Computed values

We ran r2SCAN on HSE06 geometries on Cl on O's site next to Y on Zr's site in monoclinic ZrO2 (P21/c) (charge -1, spin 1/2, on the O site with 3 Zr at a mean 2.09 Å, about C1 symmetry, nucleus: Zr with 7 O at 2.00 to 2.34 Å, 3.29 Å from the atom with the most spin) (remark: hardly checked against measurements for such a metal; the orbital term is left out, and may be large; the isotropic part lacks core polarization; in a test radical the isotropic part was over 25% off the all-electron value) and found that its Zr-91 spin-dipolar hyperfine constant A<sub>dip</sub> (A∥ = A<sub>iso</sub> + 2A_dip) is -0.49 MHz.
We ran LAK ΔSCF on r2SCAN geometries on an O atom (neighbours Ga at 1.82 Å (which has 4 O), Ga at 1.84 Å (4 O), Zn at 2.01 Å (4 O); 2.84 Å from the defect) at an O vacancy holding one H (charge +1; as H on metal; the missing O was bonded to 2 Ga and 1 Zn; nearest metals Ga at 1.8 Å, Zn at 2.0 Å, Ga at 2.8 Å, Ga at 3.5 Å and Ga at 3.6 Å) in amorphous Ga-Zn oxide (Ga:Zn = 1:1) (remark: not checked against measurements; a learned potential made the glass; without the cell's charged background, about 0.2 eV higher per unit of positive charge) and found that its O 1s chemical shift in binding energy, referenced to the average of all O sites in the defect-free film is 0.30 eV.
We ran HSE06 on a near-interface Ge DB (three Ge back bonds) with extra H in GeO<sub>2</sub>/Ge(110) (0.9 Å into the Ge from interface 1) (remark: one site in one model) and found that its net spin magnetic moment in charge state 0 is 0.00 Bohr magnetons.
When an Al self-adatom on Al(111) with 25 at.% Ir in the outermost layer is calculated with r2SCAN+rVV10 (remark: this method missed its lab check on metal adatoms; a lower site may have been missed; the added element's arrangement is assumed; one such structure, met by chance), the atomic adsorption energy with respect to the isolated atom, once incorporated into or reconstructing the surface is -5.157 eV.
When a Zn atom (bonded to 4 O; 3.59 Å from the defect) at interstitial H (charge -1; as H on metal; nearest metals Zn at 1.7 Å, Zn at 1.7 Å, Zn at 2.2 Å, Zn at 2.8 Å and Zn at 3.4 Å) in amorphous Ga-Zn oxide (Ga:Zn = 1:5) is calculated with LAK on r2SCAN geometries (remark: such values missed their lab check; a learned potential made the glass; usually not the lowest form at this charge; the sign means little, as η is near 1), the ⁶⁷Zn NMR quadrupolar coupling parameter C_Q is -7.3 MHz.
When Os on Hf's site in monoclinic HfO2 (P21/c) (charge 0, spin 1, about C1 symmetry, nucleus: Hf with 7 O at 2.04 to 2.22 Å, 3.17 Å from the atom with the most spin) is calculated with HSE06, the atomic spin population (Voronoi partitioning) is 0.002 electrons and the s contribution to the site's PAW-sphere spin magnetisation is 0.001 electrons.
We ran rev-vdW-DF2 on TaCp adsorbed on Si-terminated TaSi2(10-12) precovered with 15.7 Si per nm² (1.53 nm² cell) (remark: this method missed its lab check on clean surfaces; the layer has a lower arrangement that the search missed; the layer is metastable) and found that its formation energy (reference species: Ta(s), CH<sub>4</sub>(g), H<sub>2</sub>(g)) is 3.41 eV and its change in adsorbate binding energy from the clean surface (positive = weakened, negative = strengthened) is -0.18 eV.
We ran binary-encounter-Bethe (BEB) theory on G0W0 levels//ωB97X-D3(BJ) on gaseous SnMe3(NH2) (name: amidotrimethyltin) (remark: this method missed its lab check) and found that its maximum total electron-impact ionization cross section is 16.9 Å².
When S trapped at a vacancy of Ti in Si<sub>2</sub>Ti (Fddd) is calculated with r2SCAN+rVV10 on rescaled r2SCAN geometries (remark: not checked against measurements; the lowest interstitial has a host atom off its site, which may take a high barrier to reach), the log10 of the vacancy concentration per host atom required to trap 50% of the S at 800 °C is -11.2.
We ran RPBE//r2SCAN+rVV10 on the reaction O-H* + Si2Cl6 → O-Si(SiCl3)Cl2* + HCl (first ligand exchange; SiCl3 = trichlorosilyl) on dried amorphous SiO2, with strained, exposed Si and 1.4 free OH per nm² (1.45 nm² cell) (remark: r2SCAN+rVV10 missed its lab check on barriers; one patch of a glass that a learned potential made) and found that its saddle-point energy relative to the reactant asymptote is 1.57 eV and its back-reaction barrier from the surface-bound products is 0.62 eV.
We ran LAK on r2SCAN geometries on an O atom (bonded to 1 In and 3 Zn at 1.96 to 2.28 Å) in amorphous multicomponent oxide with In, Ga and Zn cations in a mole ratio of 1:1:2 (defect-free, quenched sample 7) (remark: such values missed their lab check; a learned potential made the glass) and found that its nuclear quadrupole coupling constant C_Q of ¹⁷O is 2.49 MHz.
When a surface O atom (bonded to Al, and to W of the adsorbate; 1.4 Å above the adsorbate-free surface's top heavy atom) beside reacted WOCl4 (split into Cl2OW (on Al and O) and 2 × Cl (on Al)) on bare (0001) surface of α-Al<sub>2</sub>O<sub>3</sub> (coverage 0.73 per nm²) is calculated with r2SCAN on r2SCAN+rVV10 geometries (remark: other products may be lower), the ground-state partial charge on O from Bader analysis is -1.08 e.